Calculated properties

ScAgGa (space group P-6m2, hexagonal)
functional: DFT-LDA
formation energy: -0.5 eV per atom